First-principles data

CaSb2O4 in I4/mmm, on the lattice of CaIn2O4 / PBEsol / electron effective mass: 0.33 electron masses
Ba$_5$Bi$_2$OSe in P4/mmm, no. 123 / LDA / electron effective mass: 0.17 electron masses
Ba$_2$AlGaSn$_2$H$_2$ in P3m1, no. 156, uniaxial [0001] strain of +1.5% / r2SCAN / electron effective mass: 0.07 electron masses
Cd3Be2Te5 in R3m / PBEsol / electron effective mass: 0.11 electron masses
InGa4P2As3 in Imm2, -1.5% biaxial strain in the (001) plane / r2SCAN / electron effective mass: 0.08 electron masses
Pb$_2$Zr$_3$O$_8$ in C2/m, no. 12 / mBJ / electron effective mass: 1.57 electron masses
C$_{12}$H$_{16}$NiO$_2$S$_8$ in P-1, no. 2, at p = 4 GPa / HSE06+D3(BJ) / electron effective mass: 1.44 electron masses
NbSeSH in R3m, no. 160, uniaxial [11-20] strain of -3% / LDA (remark: doubtful) / electron effective mass: 0.63 electron masses